Calculated properties

[DFT-r2SCAN] CoTiNi2N (space group P4/mmm) (remark: doubtful): atomic volume = 10.8 Å³ per atom
[DFT-r2SCAN] Ti3CuN (space group P63/mmc), on the lattice of Ti3AuN (remark: doubtful): electron-phonon resistivity at 300 K = 90.1 uOhm cm
[DFT-r2SCAN] Li2MgZnAs2 (space group P-4m2): atomic volume = 18.3 Å³ per atom
[DFT-PBEsol] TaNb3Mo4 (space group Pmm2): bulk modulus K = 227 GPa
[DFT-r2SCAN] TiAg2 (space group P6/mmm): Debye temperature from elastic wave velocities = 279.1 K
[LAK] GaAl5P6 (space group C222): theoretical energy gap = 2.38 eV
[PET-OMat-S (machine-learned potential)] Sc2Pt3Zn (space group P-3m1): frequency of the lowest Γ-point optical mode (negative values denote imaginary frequencies) = 40.15 cm^-1
[DFT-r2SCAN] Ti5Nb3 (space group P4/mmm): N(E) within ~0.2 eV of EF = 1.690 states/eV per atom